formula & symmetry & functional & energy of formation [eV/atom] \\
\hline
tetragonal Ag4H3F & I4/mmm & r2SCAN & -0.04 \\
monoclinic InGaAl2P3As & Cm & PBEsol & -0.41 \\